Simulation summary

Calculations on the reaction O-H* + Mo(C6H6)2 → O-Mo(C6H6)(C6H6·H)* at a full inhibitor layer of bis(dimethylamino)dimethylsilane (bound by SiMe2(NMe2)2 + H* → SiC4H12N* + C2H7N; 2.1 per nm²), less one molecule per cell, on amorphous SiO2 with 4.1×10¹⁴ OH/cm² (surface cell area 1.45 nm²) with optB88-vdW//r²SCAN+rVV10 (remark: not checked against measurements; a spectator ligand has slipped on or left its metal; a structure isn't fully relaxed; one patch of a glass that a learned potential made; the reference layer relaxed to a lower form; the slab has a lower form) yield a transition-state energy (relative to the separated reactants) of 0.88 eV and a shift of the transition-state energy by the inhibitor (inhibited less uninhibited surface, each at its best site) of 1.30 eV.
Calculations on the reaction N-H* + Hf(OtBu)4 → N-Hf(OtBu)3* + tBuOH (Hf(OtBu)4 = tetrakis(tert-butoxo)hafnium) at a full inhibitor layer of acetic acid (bound by AcOH + NH2* → C2H3O2* + NH3; 4.3 per nm²), less one molecule per cell, on amorphous Si3N4 with 4.3 NH2 and 4.3 NH per 100 Å² of surface (surface cell area 1.16 nm²) with ωB97M-V//r²SCAN+rVV10 (remark: not checked against measurements; its edge-sharing tetrahedra may be unusually reactive; one patch of a glass that a learned potential made; the slab has a lower form) yield a transition-state energy (relative to the separated reactants) of 0.60 eV, a shift of the transition-state energy by the inhibitor (inhibited less uninhibited surface, each at its best site) of 1.68 eV, a reaction energy (from the separated reactants to the adsorbed products) of 0.37 eV and a reaction energy (from the separated reactants to the separated products) of 0.40 eV.
With r²SCAN+rVV10, we obtain for the reaction Ru(EtCp)2 → C14H17Ru* + H* (by C-H scission; Ru(EtCp)2 = bis(ethylcyclopentadienyl)ruthenium) on Ru(0001) (clean surface) (surface cell area 1.01 nm²) (remark: this method missed its lab check on barriers; a higher saddle may lie on the way; crowded by its periodic images) a transition-state energy (relative to the separated reactants) of -2.29 eV.
Calculations on the reaction HfCp2Cl2 → Hf(C5H5)2Cl* + Cl* (HfCp2Cl2 = dichlorobis(cyclopentadienyl)hafnium) at a full inhibitor layer of bis(dimethylamino)dimethylsilane (bound by SiMe2(NMe2)2 → SiC4H12N* + C2H6N*; 1.3 per nm²) on W(110) (clean surface) (surface cell area 1.48 nm²) with optB88-vdW//r²SCAN+rVV10 (remark: not checked against measurements; its electronic state is in doubt; the inhibitors move aside, over an unknown barrier) yield a transition-state energy (relative to the separated reactants) of 0.89 eV and an activation barrier (from the adsorbed state) of 1.42 eV.
Calculations on the reaction O-H* + MoO2Cl2 → O-MoO2Cl* + HCl at a full inhibitor layer of butylphosphonic acid (bound by BuPO3H2 + OH* → PC4H10O3* + H2O; 5.4 per nm²), less one molecule per cell, on amorphous Al2O3 with 7.2×10¹⁴ OH/cm² (surface cell area 1.11 nm²) with ωB97M-V//r²SCAN+rVV10 (remark: not checked against measurements; a higher saddle may lie on the way; one patch of a glass that a learned potential made; the reference layer relaxed to a lower form; the slab has a lower form) yield a transition-state energy (relative to the separated reactants) of -0.42 eV and an activation barrier (from the adsorbed state) of 0.95 eV.